Calculated properties

r²SCAN on r²SCAN+rVV10 geometries gives a surface Rh atom (bonded to H and 9 Rh, and to C of the adsorbate; 0.2 Å above the adsorbate-free surface's top heavy atom) beside reacted HCOOH (split into CHO2 (on Rh) and H (on Rh)) on bare Rh(111) (coverage 1.01 per nm²) (remark: other products may be lower) a ground-state q<sub>Bader</sub>(Rh) of 0.07 e and a QTAIM charge of Rh in the presence of the core hole, including the hole's charge of -0.05 e.